DFT results

rock-salt phase of AlN containing 2.08 at.% Ti (cation basis) and 2.08 at.% C (anion basis), cell and ions relaxed to zero stress, single Al47TiCN47 SQS cell by LDA (remark: the same calculation in r2SCAN+rVV10 missed its lab check) -> energy relative to the wurtzite phase 184.1 meV per formula unit
Na/B co-substituted ZnO in the layered hexagonal phase, kept flat, with cation-site fractions of 4.17% and 4.17%, respectively, cell and ions relaxed to zero stress, single Zn44Na2B2O48 SQS cell by LDA (remark: not checked against measurements) -> energy relative to the wurtzite phase 143.2 meV per formula unit
Mg/Ge co-substituted AlN in the layered hexagonal phase, kept flat, with cation-site fractions of 25% and 25%, respectively, cell and ions relaxed to zero stress, single Al24Mg12Ge12N48 SQS cell by PBEsol (remark: not checked against measurements) -> energy relative to the wurtzite phase 232.2 meV per formula unit
rock salt ZnO with S on 8.33% of the anion sites, stress-free, Zn48O44S4 cell by LDA (remark: the same calculation in r2SCAN+rVV10 missed its lab check) -> energy relative to the wurtzite phase 281.6 meV per formula unit
cubic (zinc blende) Zn0.67Mg0.33O with 4.17 cation% substitutional Li and compensating O vacancies (2.08% of O sites), cell and ions relaxed to zero stress, single Zn30Mg16Li2O47 SQS cell by r²SCAN+rVV10 (remark: not checked against measurements) -> energy relative to the wurtzite phase 33.5 meV per formula unit
NaCl-type AlN with 4.17% Ca and 4.17% Sn substitution on the cation sublattice, cell and ions relaxed to zero stress, single Al44Ca2Sn2N48 SQS cell by PBEsol (remark: the same calculation in r2SCAN+rVV10 missed its lab check) -> energy relative to the wurtzite phase 249.9 meV per formula unit
rock salt Zn0.67Mg0.33O with S on 4.17% of the anion sites, cell and ions relaxed to zero stress, single Zn32Mg16O46S2 SQS cell by r2SCAN (remark: the same calculation in r2SCAN+rVV10 missed its lab check) -> energy relative to the wurtzite phase 111.9 meV per formula unit
lithium and tantalum co-doped zinc blende GaN, 12.5 at.% Li and 12.5 at.% Ta on the cation sublattice, cell and ions relaxed to zero stress, single Ga36Li6Ta6N48 SQS cell by LDA (remark: not checked against measurements) -> energy relative to the wurtzite phase -47.1 meV per formula unit
zinc-blende-type Zn0.67Mg0.33O alloyed with In, with cation-site fractions of 4.17% In and 2.08% compensating vacancies, cell and ions relaxed to zero stress, single Zn29Mg16In2O48 SQS cell by r2SCAN (remark: not checked against measurements) -> energy relative to the wurtzite phase 40.6 meV per formula unit
magnesium and tin co-doped zinc blende GaN, 25 at.% Mg and 25 at.% Sn on the cation sublattice, cell and ions relaxed to zero stress, single Ga24Mg12Sn12N48 SQS cell by HSE06 on r²SCAN+rVV10 geometries (remark: not checked against measurements) -> energy relative to the wurtzite phase 23.5 meV per formula unit
NaCl-type AlN with 8.33% Ga and 8.33% Gd substitution on the cation sublattice, cell and ions relaxed to zero stress, single Al40Ga4Gd4N48 SQS cell by r²SCAN+rVV10 (remark: this method missed its lab check) -> energy relative to the wurtzite phase 422.2 meV per formula unit
Zn/Sn co-substituted AlN in the layered hexagonal phase, kept flat, with cation-site fractions of 12.5% and 12.5%, respectively, cell and ions relaxed to zero stress, single Al36Zn6Sn6N48 SQS cell by r2SCAN (remark: not checked against measurements) -> energy relative to the wurtzite phase 281.2 meV per formula unit
zinc blende GaN with Mg on 16.7% of the cation sites and Ge on 16.7% of the cation sites, stress-free, one quasi-random Ga32Mg8Ge8N48 cell by LDA (remark: not checked against measurements) -> energy relative to the wurtzite phase -1.1 meV per formula unit
zinc-blende-type ZnO alloyed with Ge, with cation-site fractions of 2.08% Ge and 2.08% compensating vacancies, cell and ions relaxed to zero stress, single Zn46GeO48 SQS cell by PBEsol (remark: not checked against measurements) -> energy relative to the wurtzite phase 16.0 meV per formula unit
Be/Ge co-substituted AlN in the layered hexagonal phase, kept flat, with cation-site fractions of 12.5% and 12.5%, respectively, cell and ions relaxed to zero stress, single Al36Be6Ge6N48 SQS cell by LDA (remark: not checked against measurements) -> energy relative to the wurtzite phase 259.9 meV per formula unit
ZnS, layered hexagonal, buckling suppressed by constraint, Mg dopant on 50% of cation sites, cell and ions relaxed to zero stress, single Zn24Mg24S48 SQS cell by r2SCAN (remark: not checked against measurements) -> energy relative to the wurtzite phase 211.8 meV per formula unit
rock salt Zn0.67Mg0.33O with uncompensated vacancies on 4.17% of the O sites, stress-free, one quasi-random Zn32Mg16O46 cell by LDA (remark: the same calculation in r2SCAN+rVV10 missed its lab check) -> energy relative to the wurtzite phase 74.7 meV per formula unit
strontium and silicon co-doped zinc blende AlN, 8.33 at.% Sr and 8.33 at.% Si on the cation sublattice, cell and ions relaxed to zero stress, single Al40Sr4Si4N48 SQS cell by r²SCAN+rVV10 (remark: not checked against measurements) -> energy relative to the wurtzite phase 26.8 meV per formula unit
zinc blende ZnS doped with 25% Mg on the cation sites, cell and ions relaxed to zero stress, single Zn36Mg12S48 SQS cell by r2SCAN (remark: not checked against measurements) -> energy relative to the wurtzite phase 0.5 meV per formula unit
gallium and yttrium co-doped zinc blende AlN, 12.5 at.% Ga and 12.5 at.% Y on the cation sublattice, cell and ions relaxed to zero stress, single Al36Ga6Y6N48 SQS cell by LDA (remark: not checked against measurements) -> energy relative to the wurtzite phase 44.3 meV per formula unit
NaCl-type AlN with 8.33% Ga and 8.33% Lu substitution on the cation sublattice, cell and ions relaxed to zero stress, single Al40Ga4Lu4N48 SQS cell by LDA (remark: the same calculation in r2SCAN+rVV10 missed its lab check) -> energy relative to the wurtzite phase 257.0 meV per formula unit
magnesium and zirconium co-doped zinc blende Al0.75Sc0.25N, 2.08 at.% Mg and 2.08 at.% Zr on the cation sublattice, cell and ions relaxed to zero stress, single Al34Sc12ZrMgN48 SQS cell by PBEsol (remark: not checked against measurements) -> energy relative to the wurtzite phase 103.7 meV per formula unit
sphalerite-type ZnO with S on 4.17% of the anion positions, unstrained Zn48O46S2 supercell by r2SCAN (remark: not checked against measurements) -> energy relative to the wurtzite phase 16.7 meV per formula unit
h-AlN (layers fixed flat) with 16.7% Y on the cation sublattice in fully substituted c-axis columns, unstrained Al40Y8N48 supercell by r2SCAN (remark: not checked against measurements) -> energy relative to the wurtzite phase 311.3 meV per formula unit
zinc blende AlN with Mg on 12.5% of the cation sites and Hf on 12.5% of the cation sites, stress-free, one quasi-random Al36Mg6Hf6N48 cell by r2SCAN (remark: not checked against measurements) -> energy relative to the wurtzite phase 38.6 meV per formula unit
layered hexagonal (held flat) GaN with Li on 8.33% of the cation sites and Si on 16.7% of the cation sites, stress-free, one quasi-random Ga36Si8Li4N48 cell by LDA (remark: not checked against measurements) -> energy relative to the wurtzite phase 456.1 meV per formula unit
Mg/Hf co-substituted Al0.75Sc0.25N in the layered hexagonal phase, kept flat, with cation-site fractions of 4.17% and 4.17%, respectively, cell and ions relaxed to zero stress, single Al32Sc12Hf2Mg2N48 SQS cell by PBEsol (remark: not checked against measurements) -> energy relative to the wurtzite phase 46.8 meV per formula unit
NaCl-type GaN with 12.5% Li and 25% Zr substitution on the cation sublattice, cell and ions relaxed to zero stress, single Ga30Zr12Li6N48 SQS cell by LDA (remark: the same calculation in r2SCAN+rVV10 missed its lab check) -> energy relative to the wurtzite phase 246.1 meV per formula unit
strontium and tin co-doped zinc blende AlN, 8.33 at.% Sr and 8.33 at.% Sn on the cation sublattice, cell and ions relaxed to zero stress, single Al40Sr4Sn4N48 SQS cell by r2SCAN (remark: not checked against measurements) -> energy relative to the wurtzite phase 30.8 meV per formula unit
cubic (zinc blende) Zn0.67Mg0.33O with 8.33 cation% substitutional Li and compensating O vacancies (4.17% of O sites), cell and ions relaxed to zero stress, single Zn28Mg16Li4O46 SQS cell by r2SCAN (remark: not checked against measurements) -> energy relative to the wurtzite phase 35.8 meV per formula unit
vacancy-compensated Ga-doped ZnO in the layered hexagonal phase, kept flat, with 8.33% Ga and 4.17% vacancies per cation site, cell and ions relaxed to zero stress, single Zn42Ga4O48 SQS cell by r²SCAN+rVV10 (remark: not checked against measurements) -> energy relative to the wurtzite phase 81.5 meV per formula unit
lithium and titanium co-doped zinc blende AlN, 8.33 at.% Li and 16.7 at.% Ti on the cation sublattice, cell and ions relaxed to zero stress, single Al36Ti8Li4N48 SQS cell by r²SCAN+rVV10 (remark: not checked against measurements) -> energy relative to the wurtzite phase 103.6 meV per formula unit